Computed values

compound; symmetry; system; functional; work function Φ [eV]
SrInN; -; (100)-oriented film, ~10 Å thick, indexed on the ordered crystal's axes, outermost In replaced by Tl; MS0; 3.10
VCr2Pt8; Immm; (001) slab, t_film = 17.3 Å; DFT-HSE06; 4.98